At the MACE-MPA-0+D3(BJ) (machine-learned potential) level, an As(N) center (next to 4 Ga) in orthorhombic Ga4AlN5 in Imm2 (1 of 25 replaced) shows an energy of substitution of 3.6 eV.

According to r2SCAN, a Cd(Sn) center in cubic CaZnSn in F-43m (1 of 8 replaced) has an energy of substitution of 1.2 eV.

According to r2SCAN, a Zr(Ti) center (site 1 of 2) in rhombohedral SrTi4O8 in R-3m (1 of 8 replaced) has an energy of substitution of -0.2 eV.

According to r2SCAN, a Ti(Zr) center (site 2 of 2) in triclinic CaSc2Zr3N6 in P-1 (1 of 9 replaced) has an energy of substitution of 0.6 eV.

At the HSE06 level, a Zn(Al) center (site 2 of 4) in monoclinic InGaAl4As6 in Pm (1 of 16 replaced) (remark: doubtful: it includes the strain energy of another functional's geometry) shows an energy of substitution of 1.5 eV.

At the rSCAN level, a Hf(Sn) center in chalcopyrite zinc tin diphosphide (1 of 8 replaced) (remark: doubtful: it includes the strain energy of another functional's geometry) shows an energy of substitution of -1.0 eV.

According to PBEsol, a Se(Br) center in tetragonal LiBr (lithium bromide) in P42/mnm (1 of 16 replaced) has an energy of substitution of 3.0 eV.

At the MACE-MPA-0 (machine-learned potential) level, a Se(O) center in sinoite (disilicon dinitride oxide) (1 of 12 replaced) shows an energy of substitution of 5.4 eV.

At the PBEsol level, S substituting for Se (site 4 of 4) in Mo2RuSe4 in P-1 (1 in 16) shows an energy of substitution of -0.4 eV.

At the PBEsol level, Au substituting for Hg in beta-HgS in F-43m (1 in 27) shows an energy of substitution of 1.1 eV.

At the PBEsol level, a Cd(Ni) center in rhombohedral BiNiF6 in R-3 (1 of 4 replaced) (remark: doubtful: it relaxed to a cell whose proportions differ from the given one's by over 8%) shows an energy of substitution of -0.7 eV.

According to vdW-DF2, a vanadium atom occupying a manganese lattice site in monoclinic MnPtSe4 in C2/m (1 of 6 replaced) (remark: not the ground state) has an energy of substitution of -0.2 eV.

According to MS-B86bl, a Ga(W) center (next to 6 Se) in trigonal TaWSSe3 in P3m1 (1 of 6 replaced) (remark: doubtful: it includes the strain energy of another functional's geometry) has an energy of substitution of 3.5 eV.

According to PBEsol, a Hg(Al) center (2-fold site) in tetragonal FeAl5 in I4/mcm (1 of 40 replaced) has an energy of substitution of 0.8 eV.

At the vdW-DF-cx level, a Mg(Zn) center in orthorhombic Sr2Ag3Zn in Fmmm (1 of 6 replaced) (remark: doubtful: it includes the strain energy of another functional's geometry) shows an energy of substitution of 0.2 eV.

At the PET-OMAD-S (machine-learned potential) level, a Ge(C) center (next to 6 Ti) in rhombohedral Ti3TaC2 in R-3m (1 of 8 replaced) shows an energy of substitution of 3.4 eV.

At the rev-vdW-DF2 level, an In(Sn) center in tetragonal Zn2SnGeAs4 in I-4 (1 of 5 replaced) (remark: doubtful: it includes the strain energy of another functional's geometry) shows an energy of substitution of 0.1 eV.

At the r2SCAN+D4 level, a Cd(Zn) center (site 5 of 5) in rhombohedral Mg2Zn5S7 in R3m (1 of 15 replaced) shows an energy of substitution of 0.4 eV.

According to PET-OMat-S (machine-learned potential), a Co(Ni) center (8-fold site) in hexagonal YbNi5 in P6/mmm (1 of 30 replaced) has an energy of substitution of 0.3 eV.

At the PBEsol level, an As(Ge) center in tetragonal Ta4AlGe in I422 (1 of 4 replaced) shows an energy of substitution of 0.0 eV.

At the r2SCAN level, a Sb(Ir) center in rhombohedral Ca4IrO6 in R-3c (1 of 4 replaced) (remark: doubtful) shows an energy of substitution of -2.3 eV.

At the rVV10 level, a Pb(Nb) center (site 1 of 2) in niobium trisulphide-I in P-1 (1 of 8 replaced) shows an energy of substitution of 3.0 eV.

According to PBEsol, Al substituting for Co in Co4PdSe8 in I-4m2 (1 in 8) has an energy of substitution of -0.5 eV.

At the AM05 level, a Nb(Pb) center in rock-salt lead(II) telluride in Fm-3m (1 of 16 replaced) (remark: doubtful) shows an energy of substitution of 2.2 eV.

According to r2SCAN+rVV10, Mn substituting for Cu in CuIn3As2Te2 in P-4m2 (1 in 4) (remark: doubtful) has an energy of substitution of -0.3 eV.

At the MACE-MPA-0 (machine-learned potential) level, a Pb(In) center (4-fold site) in orthorhombic InBr2 (indium(II) bromide) in Pnna (1 of 16 replaced) shows an energy of substitution of 0.4 eV.

According to PBEsol, a Sn(Mg) center (next to 3 Mg, 1 Pd and 3 Rh) in trigonal Mg6Rh2Pd in P-3m1 (1 of 24 replaced) has an energy of substitution of -0.4 eV.

According to PET-OMat-S (machine-learned potential), Lu substituting for Ti (site 2 of 2) in D024 TiPt3 in P63/mmc (1 in 8) has an energy of substitution of -0.9 eV.

According to HSE06, a Zn(Al) center (next to 2 Al, 4 B and 8 Fe) in tetragonal Fe4Al3B2 in P4/mmm (1 of 12 replaced) (remark: doubtful: it includes the strain energy of another functional's geometry) has an energy of substitution of 2.1 eV.

According to mBEEF, a Ge(Al) center (site 2 of 2) in monoclinic Ga3Al4N7 in C2/m (1 of 16 replaced) (remark: doubtful: it includes the strain energy of another functional's geometry) has an energy of substitution of 5.3 eV.

At the r2SCAN-L level, a Sn(Sb) center (site 3 of 3) in orthorhombic La2Ir3AgSb4 in C222 (1 of 12 replaced) (remark: doubtful: it includes the strain energy of another functional's geometry) shows an energy of substitution of 0.3 eV.

According to TM, a Pb(Sn) center (site 3 of 3) in orthorhombic Ca2Ag3AlSn4 in C222 (1 of 12 replaced) (remark: doubtful: it includes the strain energy of another functional's geometry) has an energy of substitution of 0.7 eV.